Simulation summary

N DB (backed by 2 Si) near the Si(001)/nitrided SiO$_2$ interface, 1.9 Å into the amorphous SiO2 from interface 2, total charge -1, reaction: N-H → bare N + H in a nearby bond by HISS (remark: one path at one site in one model; the products have a lower arrangement; not checked against measurements) => energy of the final state relative to the neutral passivated site alone and an electron at the conduction edge of Si 3.58 eV